Simulation summary

## gaseous BH2N(CH3)2
PBE0-D3(BJ) results
B-H bond length: 1.20 angstrom
B-N bond length: 1.38 angstrom
C-N bond length: 1.45 angstrom
C-H bond length: 1.09 angstrom

## gaseous [BH2(OMe)]2
PBE0-D3(BJ) results
coordination bond length B-H, central atom to ligand: 1.204 angstrom
coordination bond length B-O, central atom to ligand: 1.541 angstrom
central B atomic charge from intrinsic atomic orbitals: 0.07 e
q_Bader(B), central atom: 2.06 e
spacing between the two central atoms: 2.182 angstrom

## gaseous BH2Br
PBE0-D3(BJ) results
coordination bond length B-H, central atom to ligand: 1.188 angstrom
coordination bond length B-Br, central atom to ligand: 1.889 angstrom
central B atomic charge from intrinsic atomic orbitals: -0.08 e
q_Bader(B), central atom: 1.85 e

## gaseous BHI2
PBE0-D3(BJ) results
coordination bond length B-H, central atom to ligand: 1.185 angstrom
coordination bond length B-I, central atom to ligand: 2.101 angstrom
central B atomic charge from intrinsic atomic orbitals: -0.28 e
q_Bader(B), central atom: 1.15 e